Simulation summary

formula  space group  case  method  remark  result
BaZn$_{2}$Si$_{2}$O$_{7}$  Cmcm  mobile holes (h⁺)  r2SCAN + SOC  -  maximum PF/τ at 300 K 7.0 ×10¹⁰ W/(m K² s); maximum PF/τ at 600 K 12 ×10¹⁰ W/(m K² s); maximum PF/τ at 900 K 14 ×10¹⁰ W/(m K² s)
CuAuAl$_{2}$Te$_{4}$  I-4  mobile holes (h⁺)  r2SCAN + SOC  -  maximum PF/τ at 300 K 6.1 ×10¹⁰ W/(m K² s); maximum PF/τ at 600 K 22 ×10¹⁰ W/(m K² s); maximum PF/τ at 900 K 42 ×10¹⁰ W/(m K² s)
RbCu2Br3  Cmcm  electrons  r2SCAN + SOC  -  maximum PF/τ at 300 K 2.3 ×10¹⁰ W/(m K² s); maximum PF/τ at 600 K 6.4 ×10¹⁰ W/(m K² s); maximum PF/τ at 900 K 11 ×10¹⁰ W/(m K² s)
AgAuTe$_{4}$  P2/c  mobile holes (h⁺)  r2SCAN + SOC  The undoped crystal's own electrons and holes change the coefficient by 10 μV/K or more up to 10²⁰ per cm³ at 300 K, up to 10²⁰ at 600 K and up to 10²⁰ at 900 K, and the second set's often at heavier doping and lower temperature too. Those values, of which some even have their sign reversed, hang on the overlap, and on giving electrons and holes the same relaxation time. r2SCAN can close a real gap. HSE06 gives these bands a gap of 0.05 eV  peak τ-scaled power factor σS²/τ at 600 K under the constraint abs(S) ≥ 100 μV K⁻¹ 30 ×10¹⁰ W/(m K² s)
CaP$_{7}$  P2$_{1}$/c  mobile holes (h⁺)  r2SCAN + SOC  The undoped crystal's own electrons and holes change the coefficient by 10 μV/K or more up to 10¹⁸ per cm³ at 900 K, and the second set's often at heavier doping and lower temperature too. Those values hang on the gap, and on giving electrons and holes the same relaxation time. r2SCAN usually makes a gap too narrow. HSE06 gives these bands a gap of 1.62 eV  maximum PF/τ at 300 K 8.7 ×10¹⁰ W/(m K² s); maximum PF/τ at 600 K 18 ×10¹⁰ W/(m K² s); maximum PF/τ at 900 K 23 ×10¹⁰ W/(m K² s)
RhSnTe  P2$_{1}$/c  mobile holes (h⁺)  r2SCAN + SOC  The undoped crystal's own electrons and holes change the coefficient by 10 μV/K or more up to 10¹⁸ per cm³ at 300 K, up to 10¹⁹ at 600 K and up to 10²⁰ at 900 K, and the second set's often at heavier doping and lower temperature too. Those values hang on the gap, and on giving electrons and holes the same relaxation time. r2SCAN usually makes a gap too narrow. HSE06 gives these bands a gap of 0.49 eV  peak τ-scaled power factor σS²/τ at 300 K under the constraint abs(S) ≥ 100 μV K⁻¹ 13 ×10¹⁰ W/(m K² s)
CaGe$_{2}$O$_{5}$  Pbam  CB electrons  HSE06 + SOC  -  maximum PF/τ at 300 K 2.4 ×10¹⁰ W/(m K² s); maximum PF/τ at 600 K 6.6 ×10¹⁰ W/(m K² s); maximum PF/τ at 900 K 12 ×10¹⁰ W/(m K² s)
Ga$_{3}$O$_{3}$(PO$_{4}$)  R3m  CB electrons  HSE06 + SOC  -  maximum PF/τ at 300 K 2.5 ×10¹⁰ W/(m K² s); maximum PF/τ at 600 K 6.9 ×10¹⁰ W/(m K² s); maximum PF/τ at 900 K 12 ×10¹⁰ W/(m K² s)
Ag2Hf(BO3)2  C2/m  holes  r2SCAN + SOC  -  maximum PF/τ at 300 K 12 ×10¹⁰ W/(m K² s); maximum PF/τ at 600 K 25 ×10¹⁰ W/(m K² s); maximum PF/τ at 900 K 29 ×10¹⁰ W/(m K² s)
K$_{2}$AuP  Cmcm  mobile holes (h⁺)  r2SCAN + SOC  The undoped crystal's own electrons and holes change the coefficient by 10 μV/K or more up to 10¹⁹ per cm³ at 900 K, and the second set's often at heavier doping and lower temperature too. Those values hang on the gap, and on giving electrons and holes the same relaxation time. r2SCAN usually makes a gap too narrow. HSE06 gives these bands a gap of 1.41 eV  maximum PF/τ at 300 K 10 ×10¹⁰ W/(m K² s); maximum PF/τ at 600 K 19 ×10¹⁰ W/(m K² s); maximum PF/τ at 900 K 26 ×10¹⁰ W/(m K² s)
Zn$_{5}$Se$_{4}$S  R3m  mobile holes (h⁺)  r2SCAN + SOC  -  peak τ-scaled power factor σS²/τ at 300 K under the constraint abs(S) ≥ 100 μV K⁻¹ 3.4 ×10¹⁰ W/(m K² s); peak τ-scaled power factor σS²/τ at 600 K under the constraint abs(S) ≥ 100 μV K⁻¹ 15 ×10¹⁰ W/(m K² s)
TeSe$_{2}$  C2  mobile holes (h⁺)  HSE06 + SOC  -  peak τ-scaled power factor σS²/τ at 300 K under the constraint abs(S) ≥ 100 μV K⁻¹ 29 ×10¹⁰ W/(m K² s)
HgAsP  P3m1  mobile holes (h⁺)  r2SCAN + SOC  The undoped crystal's own electrons and holes change the coefficient by 10 μV/K or more up to 10¹⁹ per cm³ at 600 K and up to 10¹⁹ at 900 K, and the second set's often at heavier doping and lower temperature too. Those values, of which some even have their sign reversed, hang on the gap, and on giving electrons and holes the same relaxation time. r2SCAN usually makes a gap too narrow. HSE06 gives these bands a gap of 0.61 eV  maximum PF/τ at 300 K 20 ×10¹⁰ W/(m K² s); maximum PF/τ at 600 K 40 ×10¹⁰ W/(m K² s); maximum PF/τ at 900 K 82 ×10¹⁰ W/(m K² s)
HgZnS$_{2}$  Cm  CB electrons  r2SCAN + SOC  -  maximum PF/τ at 300 K 1.3 ×10¹⁰ W/(m K² s); maximum PF/τ at 600 K 3.6 ×10¹⁰ W/(m K² s); maximum PF/τ at 900 K 6.6 ×10¹⁰ W/(m K² s)
MgInGaF$_{6}$  P312  mobile holes (h⁺)  r2SCAN + SOC  -  maximum PF/τ at 300 K 9.8 ×10¹⁰ W/(m K² s); maximum PF/τ at 600 K 23 ×10¹⁰ W/(m K² s); maximum PF/τ at 900 K 29 ×10¹⁰ W/(m K² s)
GaGeAsS  P3m1  mobile holes (h⁺)  r2SCAN + SOC  The undoped crystal's own electrons and holes change the coefficient by 10 μV/K or more up to 10¹⁸ per cm³ at 900 K, and the second set's often at heavier doping and lower temperature too. Those values hang on the gap, and on giving electrons and holes the same relaxation time. r2SCAN usually makes a gap too narrow. HSE06 gives these bands a gap of 1.50 eV  maximum PF/τ at 300 K 6.5 ×10¹⁰ W/(m K² s); maximum PF/τ at 600 K 16 ×10¹⁰ W/(m K² s); maximum PF/τ at 900 K 26 ×10¹⁰ W/(m K² s)
Mg$_{2}$HgTe$_{3}$  Cc  CB electrons  r2SCAN + SOC  -  maximum PF/τ at 300 K 4.2 ×10¹⁰ W/(m K² s); maximum PF/τ at 600 K 14 ×10¹⁰ W/(m K² s); maximum PF/τ at 900 K 24 ×10¹⁰ W/(m K² s)
Ca$_{4}$BiAsO  I4mm  CB electrons  HSE06 + SOC  -  peak τ-scaled power factor σS²/τ at 300 K under the constraint abs(S) ≥ 100 μV K⁻¹ 2.8 ×10¹⁰ W/(m K² s); peak τ-scaled power factor σS²/τ at 600 K under the constraint abs(S) ≥ 100 μV K⁻¹ 9.0 ×10¹⁰ W/(m K² s); peak τ-scaled power factor σS²/τ at 900 K under the constraint abs(S) ≥ 100 μV K⁻¹ 25 ×10¹⁰ W/(m K² s)
Cd$_{2}$ZnS$_{3}$  Imm2  mobile holes (h⁺)  r2SCAN + SOC  -  peak τ-scaled power factor σS²/τ at 300 K under the constraint abs(S) ≥ 100 μV K⁻¹ 16 ×10¹⁰ W/(m K² s)
YWN3  R3c  electrons  HSE06 + SOC  -  maximum PF/τ at 300 K 24 ×10¹⁰ W/(m K² s); maximum PF/τ at 600 K 45 ×10¹⁰ W/(m K² s); maximum PF/τ at 900 K 63 ×10¹⁰ W/(m K² s)
Ca3MoO6  R-3  holes  HSE06 + SOC  The holes are so heavy that they may hop rather than move in bands, which the calculation assumes  maximum PF/τ at 300 K 16 ×10¹⁰ W/(m K² s); maximum PF/τ at 600 K 22 ×10¹⁰ W/(m K² s); maximum PF/τ at 900 K 22 ×10¹⁰ W/(m K² s)
Al(SO$_{4}$)F  C2/c  mobile holes (h⁺)  r2SCAN + SOC  -  maximum PF/τ at 300 K 12 ×10¹⁰ W/(m K² s); maximum PF/τ at 600 K 20 ×10¹⁰ W/(m K² s); maximum PF/τ at 900 K 23 ×10¹⁰ W/(m K² s)
IrBi2  #14  electron transport  HSE06 + SOC  -  maximum PF/τ at 300 K 12 ×10¹⁰ W/(m K² s); maximum PF/τ at 600 K 40 ×10¹⁰ W/(m K² s); maximum PF/τ at 900 K 67 ×10¹⁰ W/(m K² s)
MgCdTe$_{2}$  Cm  mobile holes (h⁺)  r2SCAN + SOC  -  maximum PF/τ at 300 K 7.1 ×10¹⁰ W/(m K² s); maximum PF/τ at 600 K 19 ×10¹⁰ W/(m K² s); maximum PF/τ at 900 K 33 ×10¹⁰ W/(m K² s)